DFT results

With TASK, we obtain for interstitial O near the interface of amorphous SiO2 on amorphous InGaZnO4 (5.1 Å into the amorphous InGaZnO4 from interface 1, bonded to 1 O at charge +2, bonded to 1 Ga + 1 In + 1 Zn at charge 0) (remark: one site in one model; a metastable level in HSE06; includes a wider rearrangement of the stack; not converged with the cell's size; its depth differs with its charge; the same calculation in HSE06 missed its lab check) a (+2/+1) charge transition level above the VBM of amorphous InGaZnO4 of 1.42 eV.